Computed values

a substrate-free ZrO2 film with a thickness of 2 cation layers, cut parallel to the (100) plane of the polar Pca21 crystal (unpassivated film, lattice optimized in the film plane, pre-relaxation areas, c is the polar axis) was studied in r²SCAN+rVV10 (remark: not checked against measurements; the film left that phase as it relaxed, and what it became depends on the search), where its mean cation Bader charge in cation layer 1 (counted from the surface, mean of both faces) equals 2.61 e. Within RPBE on r²SCAN+rVV10 geometries, one Li atom on free-standing single-layer 1H-MoS2 with a lone substitutional Re on one Mo position (remark: not checked against measurements) is found to have a barrier to pass through the sheet from where it lands of 3.35 eV. Within r²SCAN+rVV10, a Cl atom (in Cl2Si; bonded to Si, and to Ir of the surface) of reacted SiHCl3 (split into Cl2Si (on Ir), H (on Ir) and Cl (on Ir)) on Ir(111) (clean surface) (surface coverage 0.98 nm⁻²) (remark: other products may be lower) is found to have a bond length Cl-Si of 2.14 Å, a bond length Cl-Ir (to the surface) of 2.64 Å and a height above the adsorbate-free surface's top heavy atom of 2.7 Å. BCl3 on the unpassivated (111) face of bixbyite-phase Y2O3 (not dissociated, surface concentration 0.52E14 cm-2) was studied in r²SCAN+rVV10 (remark: at best metastable, as a reacted form is lower in r2SCAN+rVV10), where its shortest bond from adsorbate Cl to surface Y equals 2.76 Å, its shortest bond from adsorbate B to surface O equals 1.37 Å and its largest change in B-Cl bond length on adsorption equals 0.293 Å. Within r2SCAN, the palladium vacancy on the Pd/Si-terminated (10-10) face of Pd2Si in the Fe2P structure (bulk-truncated surface, most stable termination) (remark: not checked against measurements; a lower path may exist; the crystal distorts easily, so it may depend on the cell) is found to have a magnitude of the saddle's imaginary frequency (across [001]) of 1.9 THz. Within PBE0-D3(BJ)//ωB97X-D3(BJ), gaseous BHF (name: fluorohydridoboron) (remark: not checked against measurements) is found to have a vertical ionization energy of 9.37 eV, a vertical electron affinity of -0.11 eV, an adiabatic electron affinity of 0.18 eV and an anion vertical detachment energy of 0.49 eV. The reaction O-H* + Ru(acac)2(CO)2 → O-Ru(acac)(CO)2* + Hacac (Ru(acac)2(CO)2 = bis(acetylacetonato)dicarbonylruthenium) at a full inhibitor layer of (dimethylamino)trimethylsilane (bound by SiMe3(NMe2) + H* → SiC3H9* + C2H7N; 0.7 per nm²) on methylated amorphous SiO2 (a model of SiOCH), with 2.8 Si-CH3 and 1.4 OH per nm² (1.45 nm² cell, gas at 10 Pa) was studied in transition-state theory on r²SCAN+rVV10 (remark: not checked against measurements; from a constrained structure, not a true saddle; one patch of a glass that a learned potential made; the slab may have a lower form; the top may be a constrained point on the way into the layer; with estimated vibrations), where its Arrhenius activation energy of the reaction from the adsorbed state (250 °C) equals 2.15 eV, its log10 of the prefactor of the reaction from the adsorbed state in s⁻¹ (250 °C) equals 11.7, its log10 of the rate constant of the reaction from the adsorbed state in s⁻¹ (250 °C) equals -9.0, its log10 of the reverse rate constant in s⁻¹ (250 °C) equals 4.1 and its log10 of the reaction probability per collision (250 °C) equals -19.6. Within r²SCAN with semicore states, a Zn atom (bonded to 5 O at 2.00 to 2.19 Å) in a-InGaZnO (In:Ga:Zn = 3:1:2) (quenched, defect-free, sample ID 4) (remark: such values missed their lab check; a learned potential made the glass) is found to have a quadrupole coupling C_Q of ⁶⁷Zn of 13.6 MHz. Within ωB97M-V/SMD//B3LYP-D4, the aqueous cleavage of the Si-N bond of Si(NH2)2(OH)-N(SiH3)2 (a cluster model of silicon nitride) by water (3 further explicit waters, in pure water, associative path) (remark: this method missed its lab check; probably overstates the barrier, as another protonated group would leave first; ωB97M-V's Si-N barriers are far below those from measured etch rates) is found to have a gas-phase electronic part of the Gibbs energy barrier at 25 °C of -20.7 kJ/mol, a continuum solvation part of the Gibbs energy barrier at 25 °C of 94.4 kJ/mol, a zero-point part of the Gibbs energy barrier at 25 °C of -11.3 kJ/mol, a thermal enthalpy part of the Gibbs energy barrier at 25 °C of -6.5 kJ/mol and an entropic (-TΔS) part of the Gibbs energy barrier at 25 °C of 18.4 kJ/mol. the gas-phase bond fission of TiF4(C2H4) yielding TiF3(C2H4) + F was studied in ωB97M-V//ωB97X-D3(BJ) (remark: not checked against measurements), where its bond dissociation energy at 0 K equals 5.15 eV. An H atom (of a hydroxyl; nearest O at 0.980 and 2.03 Å; its O has In at 2.17 Å (which has 5 O), In at 2.34 Å (6 O), In at 2.59 Å (7 O)) at interstitial H (charge +1; as a hydroxyl; nearest metals In at 2.7 Å, In at 2.7 Å, In at 2.9 Å, Ga at 2.9 Å and In at 3.0 Å) in amorphous indium-gallium oxide (1:1 In:Ga) was studied in r2SCAN (remark: such values missed their lab check, which had only other elements; a learned potential made the glass), where its quadrupole coupling C_Q of ²H equals 0.252 MHz and its field-gradient asymmetry η equals 0.05. Within PBEsol, the molybdenum (734) surface (space group Im-3m) (unreconstructed (211) vicinal) (remark: not checked against measurements) is found to have a surface energy of 3.34 J/m². As measured, Mo (bcc, Im-3m) has a mean surface energy of 2.2 J/m².